Compound  Space group  System  Theory  Remark  Result
Mo3B2S9  P-62m  (10-11) surface  r2SCAN+rVV10  may be polar  specific surface energy 1.41 J/m^2
SiC: 4H-SiC with 2 C and 3 O added, in charge state −1, structure 61dc9d  -  -  DFT-r2SCAN  -  energy relative to the initial configuration 0.36 eV
beryllium aluminate (BeAl$_{2}$O$_{4}$)  Fd$\bar{3}$m, No. 227  (211) face  DFT-r2SCAN  -  specific surface energy 2.10 J/m^2
Pd$_{2}$Th(001) surface  I4/mmm, No. 139  -  RPBE  on (001), nearest to Pd  E$_{a}$(H$_{2}$(g) dissociative adsorption, RPBE) 0.21 eV; H$_{2}$ dissociation TS energy (RPBE) 0.21 eV; RPBE energy of H$_{2}$ fragments coadsorbed on neighboring sites -0.54 eV